First-principles data

Compound & Case & Functional & Remark & Result \\
\hline
NiCl2(10-14) & reaction Ni(CF3COO)* + Cl* + CF3COOH(g) → Ni(CF3COO)2* + HCl(g) at a top Ni atom (originally bonded to 5 Cl), 1.44 nm² supercell & rev-vdW-DF2//r²SCAN+rVV10 & not checked against measurements & reaction energy of the ligand's uptake 0.33 eV \\
H⁻ + B(NH2)2⁺ ion-pair channel of gas-phase BH(NH2)2 under electron impact & - & B2GP-PLYP-D3(BJ)//ωB97X-D3(BJ) & not checked against measurements & minimum energy thermochemically required for the reaction at 0 K 9.76 eV \\
reaction Nb(N(CH3)2)* → Nb(CH3NCH2)* + H* on Si-terminated NbSi2(10-12) & - & r²SCAN+rVV10//rev-vdW-DF2 & the same calculation in rev-vdW-DF2 missed its lab check; the barrier may be too low, as DFT didn't follow the whole path & transition-state energy relative to the adsorbed reactant 1.12 eV \\
amorphous sp²-BN & one Ne atom, single-cell bottleneck in a ring containing 7 boron and 7 nitrogen atoms, center-to-nearest-atom distance 2.01 Å in the pristine glass, closest approach 2.27 Å between Ne and N & transition-state theory on r²SCAN+rVV10 & not checked against measurements; the glass is a bond-switching model; uncertain by an order of magnitude or more; a real film may be far more permeable & common logarithm of that cell's permeation coefficient in mol/(m s Pa) for a dilute gas at 25 °C -47.3; common logarithm of that cell's permeation coefficient in mol/(m s Pa) for a dilute gas at 200 °C -35.1; common logarithm of that cell's permeation coefficient in mol/(m s Pa) for a dilute gas at 400 °C -28.8 \\
non-crystalline In-Zn oxide of metal composition In:Zn = 1:1 & In atom (bonded to 5 O and 1 H; to 5 O without the defect; 1.94 Å from the defect) at interstitial H (charge -1; as H on metal; nearest metals Zn at 1.6 Å, In at 1.9 Å, Zn at 2.4 Å, Zn at 2.7 Å and In at 2.8 Å) & LAK on r²SCAN geometries & such values missed their lab check, which had only other elements; a learned potential made the glass; usually not the lowest form at this charge & indium-115 quadrupolar coupling C_Q 96 MHz \\
amorphous hydrogenated silicon carbonitride (a-SiCN:H) containing 21 at.% hydrogen (Si46N32C26H28 model) & reaction Si-H + NH3 → Si-NH2 + H2 of one molecule with one Si-H bond, one site selected for low TS energy, d(Si–H) = 1.49 Å, attacked Si with 1 H and 3 N neighbors, leaving H with 1 Si & r²SCAN+rVV10 & the glass is a bond-switching model; this glass's gap and easiest reactions may be those of defects & ZPE correction to the energy of the reactant complex (relative to the isolated molecule and pristine glass) 0.08 eV; zero-point vibrational energy correction to ΔE_rxn (from the separated molecule and glass, by-product taken out to the gas phase) -0.17 eV \\
the gas-phase reaction Ti(GeH3)Cl3 → TiCl3 + GeH3 & - & ωB97M-V//PBE0-D3(BJ) & not checked against measurements; unsure, as CCSD(T) disagrees & bond dissociation enthalpy at 298 K 140.2 kJ/mol; reaction Gibbs free energy at 298 K and 1 bar 93 kJ/mol; reaction Gibbs free energy at 500 K and 1 bar 59 kJ/mol; reaction Gibbs free energy at 700 K and 1 bar 27 kJ/mol \\
β-Si3N4(0001) with 6.0 OH and 6.0 NH per nm² & surface N atom (bonded to H and 2 Si; accepting an H bond from O, donating an H bond to O; 1.4 Å below the surface's top heavy atom; one of 9 alike) & r²SCAN ΔSCF on r²SCAN+rVV10 geometries & its lab check passed, but had no case like this; the surface is metastable, as it has a lower form & N 1s binding energy (referenced to the vacuum level, calibrated to one measured line) 403.61 eV; nitrogen 1s core-electron binding energy shift (ΔCEBE) from the same level in the substrate 0.78 eV; initial-state contribution to the N 1s core-level shift relative to the substrate peak 0.27 eV; final-state term of ΔE_B(N 1s) relative to the substrate peak 0.51 eV \\